We ran HSE on VCo3S4 in P-43m and found that its ΔEf is -0.3 eV/atom.